Calculated properties

crystal & symmetry & system & method & remark & result \\
\hline
GeBiSbTe4 & R3m & - & optB88-vdW & doubtful: it includes the strain energy of another functional's geometry & formation energy -0.1 eV/atom \\
Al2AsSb & P3m1 & neutral As-on-Sb antisite (site 3 of 3), 48-atom cell, from the pure elements & r2SCAN & - & formation energy -0.8 eV \\
Sn3Ge2Si4C3 & Cm & - & LDA & - & density of states within about 0.4 eV of the Fermi level 0.196 states/eV per atom \\
ScGe$_{2}$InTe$_{5}$ & P3m1, trigonal & - & rev-vdW-DF2 & - & lattice constant a 4.138 Å; lattice constant c 17.69 Å \\